First-principles data

At the r²SCAN level, ThMg27B56 (space group P6/m) shows a volume of 10 Å³ per atom.
At the r²SCAN level, a (10-1)-oriented surface of monoclinic NaSr3Hf2Ta3N10 (space group C2) shows a surface energy of 0.8 J/m².
According to r²SCAN, rhombohedral ZnAl (space group R-3m) has a shear modulus of 27 GPa and a Young's modulus of 74 GPa.
At the HSEsol level, Sr2GeSiP4 (space group I-4) shows a magnetic moment of 0.0 μB per atom.
At the HSE06 level, monoclinic CdZn2Ga4Ge3N10 (space group P2_1) shows a formation energy of -0.3 eV per atom.
At the r²SCANh level, triclinic Ag16RhB15O32 (space group P1) shows a calculated least direct gap of 1.55 eV and a density of 4.53 g/cm³.
At the r²SCAN level, triclinic Sr12BiTa7O32 (space group P1) shows a Debye mean of the sound speeds of 2.75 km/s, a highest sound speed in any direction of 5.33 km/s, a lowest sound speed in any direction of 1.85 km/s, an acoustic impedance of a polycrystal of 30.0 MRayl and a least lattice thermal conductivity at 300 K by Cahill's model of 0.80 W/(m K).
According to r²SCAN, a dilute Cu solute in CoFeN2 (space group I-42d) has a heat of solution of Cu of 0.88 eV, a heat of solution of Cu at saturation of 0.88 eV, a change of volume by one atom of Cu of -0.5 Å³ and an excess of the heat at saturation over that from the element of 0.00 eV.
According to r²SCAN, a (010)-oriented surface of orthorhombic Sr3SnSeS3 (space group Pmn2_1) has an ionization energy of 4.4 eV.
According to r²SCAN, a (001)-oriented surface of tetragonal CaReO4 (space group I4_1/a) has an ionization energy of 4.4 eV.
At the HSE06 level, orthorhombic thallic chloride (space group Pnnm) shows a calculated least direct gap of 2.46 eV and a calculated band gap with spin-orbit coupling of 2.44 eV.
At the HSE06 level, LiCuSiS3 (space group P21) shows a calculated least direct gap of 3.29 eV.
At the r²SCAN level, rhombohedral Zr3Ge2C2 (space group R-3m) shows a formation energy of -0.7 eV per atom.
According to HSE06, orthorhombic LiGaAl2O2N2 (space group Pmc2_1) has a calculated band gap of 4.7 eV.
According to RPBE, a (001)-oriented surface of monoclinic Pr12N7F2 (space group C2/m) has an adsorption energy of N by RPBE of -1.11 eV.
According to r²SCAN+rVV10, a (110)-oriented surface of orthorhombic Cs2Ge2SiO7 (space group Pmn2_1) has a surface energy of 0.8 J/m².
According to r²SCAN, Ti4VN5 (space group C2/m) has a largest atomic moment of 1.36 μB, a magnetisation of 0.00 T, a size of the spin polarisation at Fermi level of 0.00 % and a lead of parallel spins over the best other order of -49 meV per magnetic atom.
According to r²SCAN, tetragonal Ir2ZrAl (space group P4/mmm) has an energy above competing phases of 64 meV/atom and a states at Fermi level of 0.28 per eV per atom.
According to r²SCAN+rVV10, the (11-20) surface of GeSb2Te4 (space group R3m) has a surface energy of 0.5 J/m².
According to r²SCAN, orthorhombic EuYRh6B4 (space group Pmmm) has a density of 9.46 g/cm³, an energy above competing phases of 22 meV/atom, a cohesive energy of 6.02 eV/atom and a states at Fermi level of 0.58 per eV per atom.
According to r²SCAN, orthorhombic MnCo3B2 (space group Fmm2) has a magnetic moment of 1.1 μB per atom.
At the r²SCAN level, a (170)-oriented surface of tungsten aluminium boride MAB phase shows a surface energy of 2.2 J/m².
According to HSE06, RbNaCdTe2 (space group Cmc21) has a calculated least direct gap of 2.11 eV.
At the DD-RSH-CAM level, monoclinic Ca5Mg4N6 (space group C2/m) shows a calculated band gap of 3.2 eV.